Calculated properties

Crystal & Space group & Method & V/N [Å3/atom] \\
\hline
GeTe$_3$ & Pmm2 & r2SCAN+rVV10 & 30 \\
Ni$_9$GaB$_8$ & Cmcm & DFT-r2SCAN & 8 \\
Ce$_3$ThPu$_2$N$_6$ & C2/m & DFT-r2SCAN & 16 \\
TiMn$_6$Al$_5$ & Immm & DFT-r2SCAN & 14 \\